First-principles data

formula & symmetry & theory & optical absorption per unit volume of a small spherical particle in water between 400 and 700 nm [μm²/μm³] & optical absorption per unit volume of a small spherical particle in water between 700 and 1350 nm [μm²/μm³] \\
\hline
Ag3Al5 & Cm & r2SCAN & 6.7 & 1.8 \\
Ru3VSc2 & Cmmm, no. 65 & r2SCAN & 9.4 & 3.4 \\
Pd2Pt6Al & P42/mnm & r2SCAN & 14 & 2.7 \\
InAu5K3 & Imma, no. 74 & r2SCAN & 24 & 6.0 \\
In4Mg3Sc & I4/mmm, no. 139 & r2SCAN & 10 & 3.0 \\
TiSc4As5 & I4/m, no. 87 & r2SCAN & 13 & 6.3 \\
Ni7Er3B2 & P6_3/mmc, no. 194 & r2SCAN & 16 & 4.2 \\
Mg3Au7 & C2/m & r2SCAN & 23 & 2.0 \\
Au2Ca & P6_3/mmc, no. 194 & r2SCAN & 22 & 12 \\
IrMgLaO6 & P312, no. 149 & r2SCAN & 29 & 2.9 \\
In5ScSr4 & P4/mmm, no. 123 & r2SCAN & 25 & 7.0 \\
La3Ni2Rh2As4 & P-3m1 & r2SCAN & 18 & 7.5 \\